First-principles data

The (110) surface of TiRhCoZn (space group F-43m) (10.4 Å film) was studied in DFT-LDA (remark: doubtful: it includes the strain energy of another functional's geometry), where its surface energy equals 2.5 J/m2.
Within GGA-PBEsol, the (010) surface of In5NP2As2 (space group Cm) (6.1 Å film) is found to have an ionization energy of 5.2 eV.